{"compound": "polar o-phase (Pca21) HfO₂ (101) film with 8 layers of metal ions and vacuum on both sides", "system": "polar axis c, with 2 H2O taken up on each face and 1 × (H⁺ taken off on the positive face and H⁺ added on the negative face) per 36 Å² cell", "method": "LDA on r2SCAN+rVV10 geometries", "remark": "not checked against measurements; sensitive to the arrangement of H", "ΔE_vac (P+ surface minus P− surface) [eV]": 1.29}
{"compound": "polar o-phase (Pca21) Hf₀.₅Zr₀.₅O₂ (001) film with 6 layers of metal ions and vacuum on both sides", "system": "polar axis c, Hf and Zr in alternate planes, with 1 × (O replaced by NH) on each face per 26 Å² cell, faces named by its polarization as cut", "method": "r2SCAN on r2SCAN+rVV10 geometries", "remark": "not checked against measurements; the film left that phase as it relaxed, and what it became depends on the search; sensitive to the arrangement of H", "ΔE_vac (P+ surface minus P− surface) [eV]": 0.32}
{"compound": "a free-standing (001) film of 6 cation layers cut from polar orthorhombic (Pca21) ZrO2", "system": "polar axis c, at -3% biaxial strain, with 1 × (OH⁻ added on the positive face and H⁺ added on the negative face) per 25 Å² cell", "method": "HSE06 on r2SCAN+rVV10 geometries", "remark": "not checked against measurements; sensitive to the arrangement of H", "ΔE_vac (P+ surface minus P− surface) [eV]": -0.70}